When Ca$_2$YTe$_3$ (space group P4/nmm, no. 129) is calculated with PBEsol, the ω$_{ln}$ is 8.8 meV, the clean-limit London penetration depth is 90 nm, the superconducting coherence length in the clean limit is 1540 nm, the superconducting gap variation over the Fermi surface is 180 % and the product λ⟨ω²⟩ of EPC constant and mean square phonon frequency is 52 meV².